Calculations on a substitutional Fe impurity at the Cu site (Fe_Cu) in khatyrkite (Al2Cu) (1-in-8 replacement) with DFT (PBEsol) yield a substitutional energy of -0.26 eV.
With DFT (PBE), we obtain for a substitutional Zn impurity at the Ni site (Zn_Ni) in cubic CoNi3Si8 (Pm-3m) (1-in-6 replacement) (remark: doubtful: it includes the strain energy of another functional's geometry) a substitutional energy of 3.01 eV.
Calculations on As substituting for P (next to 4 In) in In3Al3P2Sb4 (P3m1) (1 in 6) with PET-OMat-S (machine-learned potential) yield a substitutional energy of -0.09 eV.
With DFT (PBE), we obtain for a substitutional P impurity at the N site (P_N) (site 2 of 4) in trigonal TaMoN2 (P3m1) (1-in-16 replacement) (remark: doubtful: it includes the strain energy of another functional's geometry) a substitutional energy of 1.63 eV.
With DFT (PBEsol), we obtain for a substitutional In impurity at the Ni site (In_Ni) in double perovskite strontium nickel molybdate (I4/m) (1-in-4 replacement) (remark: doubtful) a substitutional energy of -1.06 eV.
Calculations on Ga substituting for Al (next to 3 Al and 3 Mg) in BaMg2Al2 (Cm) (1 in 12) with DFT (PBE) yield a substitutional energy of -0.43 eV.
With DFT (PBE), we obtain for a substitutional In impurity at the Zr site (In_Zr) in orthorhombic ordered Hf0.5Zr0.5O2 (Cmmm) (1-in-4 replacement) (remark: doubtful: it includes the strain energy of another functional's geometry) a substitutional energy of 7.54 eV.
Calculations on a substitutional P impurity at the S site (P_S) (next to 3 Sn) in rhombohedral ZrSn3S8 (R-3m) (1-in-16 replacement) with DFT (PBEsol) yield a substitutional energy of 1.96 eV.
With DFT-LDA, we obtain for O substituting for N (site 1 of 4) in Mg2GeSiN4 (Pc) (1 in 16) a substitutional energy of -0.86 eV.
With SevenNet-l3i5 (machine-learned potential), we obtain for a substitutional Hf impurity at the Sb site (Hf_Sb) (site 1 of 2) in trigonal GeBi2Sb2Te7 (P3m1) (1-in-6 replacement) (remark: doubtful: it includes the strain energy of another functional's geometry) a substitutional energy of -1.45 eV.
With DFT (PBEsol), we obtain for a substitutional W impurity at the Mo site (W_Mo) in trigonal HfMoSi2C4 (P3m1) (1-in-4 replacement) (remark: doubtful: it includes the strain energy of another functional's geometry) a substitutional energy of 0.02 eV.
With DFT (PBEsol), we obtain for a substitutional P impurity at the C site (P_C) (5-fold site) in rhombohedral aluminum carbide (R-3m) (+1.5% (0001) epitaxial strain, dopant fraction 1/12) a substitutional energy of 1.49 eV.